r²SCAN predicts that tetragonal OsSc2In3 (P4/mmm) has an E_form of -0.36 eV per atom.
r²SCAN gives rhombohedral Sn2BaI6 (R-3m) (remark: doubtful: it includes the strain energy of another functional's geometry) an E_form of -1.16 eV per atom.
GGA-PBEsol gives trigonal Zn3Cd2MgS6 (P3m1) an E_form of -0.84 eV per atom.
r²SCAN gives MgCdHgS3 (Imm2) an E_form of -0.90 eV per atom.
PET-OMAD-S+D3(BJ) (machine-learned potential) gives monoclinic Zn2Cd4Se3STe2 (C2) an E_form of -0.45 eV per atom.
HSE predicts that Ti5Ni3 (P4/mmm) has an E_form of -0.27 eV per atom.
SevenNet-0 (machine-learned potential) predicts that monoclinic Ge7C (Cm) (remark: doubtful: it relaxed to a cell whose proportions differ from the given one's by over 8%) has an E_form of 0.27 eV per atom.
MS1 gives tetragonal Ag2BaSiS4 (I-42m) an E_form of -0.95 eV per atom.
PET-OMAD-S (machine-learned potential) predicts that Ta2WN3 (Cm) has an E_form of -1.04 eV per atom.
GGA-PBEsol predicts that orthorhombic GeSi5C2 (Pmm2) has an E_form of 0.22 eV per atom.
r²SCAN+SOC predicts that trigonal Mo3VZr2N6 (P312) has an E_form of -0.93 eV per atom.
HSE predicts that monoclinic LaBrI2 (P21/m) (remark: doubtful: it includes the strain energy of another functional's geometry) has an E_form of -1.99 eV per atom.